monoclinic HfO2, complex formed by substitutional carbon on the oxygen site and an interstitial hydrogen atom (C_O–H_i)
functional: HSE06
remark: C_O–H_i(+7) may not be converged
metastable (7+/6+) transition level above the valence band: 2.16 eV
metastable (7+/6+) transition level below the conduction band: 3.53 eV

monoclinic ZrO2, complex formed by substitutional nitrogen on the oxygen site and an interstitial fluorine atom (N_O–F_i)
functional: r²SCAN
remark: N_O–F_i(0) can rearrange into a lower defect; N_O–F_i can rearrange into a lower defect
metastable (+/0) donor level above the valence band: 0.12 eV
metastable (0/-) acceptor level above the valence band: 2.08 eV

θ-Al2O3 in C2/m, missing oxygen atom (v_O)
functional: r²SCAN
metastable (2+/+) double donor level above the valence band: 2.63 eV
metastable (+/0) donor level above the valence band: 2.21 eV

ordered Hf0.5Zr0.5O2 in Pc, complex formed by substitutional fluorine on the oxygen site and substitutional gallium on the hafnium site (F_O–Ga_Hf), ordered alloy
functional: r²SCAN
metastable (0/-) acceptor level above the valence band: 4.39 eV